First-principles data

With rev-vdW-DF2//r²SCAN+rVV10, we obtain for the reaction SiH3(g) + H* → SiH4(g) (abstraction by a radical) at a surface Si atom at a step's edge on H/Si(001)-(2×1) with unrebonded SB-type steps (4.73 nm² cell) (remark: r2SCAN+rVV10 missed its lab check on barriers; a barrierless path may exist; the surface has already gained unpaired spins) an activation barrier (from the adsorbed state) of 0.28 eV and an overall barrier (largest rise from any state to a later one, desorption included) of 0.28 eV.

Calculations on the etch step (*O)2SiF2 + HF(g) + HF(g) → (*O)SiF3 + *OH + HF(g) (HF breaking the Si-O back bond, with a second HF as the proton's relay) on hydroxylated α-quartz SiO₂(0001) surface with a geminal silanol density of 9.7 OH/nm² (1.44 nm² cell) with rev-vdW-DF2//r²SCAN+rVV10 (remark: r2SCAN+rVV10 missed its lab check on barriers; a higher saddle may lie on the way; the saddle covers only a later part of the step) yield an activation barrier (from the adsorbed state) of 1.47 eV and a transition-state energy (relative to the separated reactants) of 0.35 eV.